{"compound": "amorphous InGaZnO4 of low density (5.24 g/cm³)", "system": "96 O atoms, defect-free, quenched sample 5", "method": "DFT-r2SCAN", "remark": "not checked against measurements; a learned potential made the glass", "mean initial-state O 1s binding-energy shift (of the 7 bonded to 2 Ga and 1 Zn, relative to the mean of all) [eV]": 0.02, "mean initial-state O 1s binding-energy shift (of the 5 bonded to 1 Ga and 2 Zn, relative to the mean of all) [eV]": -0.34, "mean initial-state O 1s binding-energy shift (of the 6 bonded to 2 In and 1 Ga, relative to the mean of all) [eV]": 0.16, "mean initial-state O 1s binding-energy shift (of the 8 bonded to 2 In, 1 Ga and 1 Zn, relative to the mean of all) [eV]": 0.28, "mean initial-state O 1s binding-energy shift (of the 3 bonded to 2 In and 1 Zn, relative to the mean of all) [eV]": -0.75, "mean initial-state O 1s binding-energy shift (of the 8 bonded to 2 In and 2 Zn, relative to the mean of all) [eV]": 0.01}